Computed values

r2SCAN run on VTaTiB6 (P-6m2, #187) finished: bulk modulus = 271 GPa
DD-r²SCANH with spin-orbit coupling run on Ca2SnO4 (Pbam) finished: calculated band gap = 5.74 eV [experiment: band gap 5.05 eV]
r²SCAN+rVV10 run on Fm-3m platinum(111)/Pnma magnesium tetraboride (100) interface (remark: this method failed a lab check: work of separation) finished: work of separation = 3.38 J/m²
r²SCAN+rVV10 with HSE06 band edges run on Fd-3m ZrW2(100)/P6_3mc gallium nitride (11-20) (remark: this method failed a lab check: a barrier's change between two metals on one substrate) finished: electron barrier = 0.819 eV, hole barrier = 2.38 eV
r²SCAN+rVV10 run on I4_1md niobium arsenide (101)/P6_3mc aluminum nitride (10-10) interface (remark: this method failed a lab check: work of separation) finished: work of separation = 1.68 J/m²
r2SCAN run on BeNb3C (Cmcm, #63) finished: magnetic moment = 0.00 μB/atom
HSE06 + SOC run on Si0.03125Ge0.96875/silicon heterostructure, (001) orientation, at the in-plane lattice constant of Si0.5Ge0.5 finished: electron barrier from the first layer into the second = -0.681 eV, hole barrier from the first layer into the second = 0.754 eV, calculated first layer's gap = 0.719 eV, calculated second layer's gap = 0.793 eV
r²SCAN+rVV10 with HSE06 band edges run on Fm-3m scandium nitride (100)/Ia-3 scandium oxide (100) finished: valence offset (film less substrate) = 2.03 eV, conduction offset (film less substrate) = -2.73 eV